DFT results

Compound  Case  Functional  Remark  Intensity-weighted ⟨ν̃_harm⟩ [cm-1]
Q³ α-cristobalite SiO<sub>2</sub>(101) surface (4.9 SiOH nm⁻²)  band of the O-H stretch of weakly hydrogen-bonded OH bonded to Si (the higher in wavenumber of 2 such; 3 modes per cell) at the reacting site before the step O-H* + SiPh(OMe)3 → O-SiPh(OMe)2* + MeOH, 1.6 nm² surface cell  rev-vdW-DF2  such values missed their lab check in r2SCAN+rVV10  3622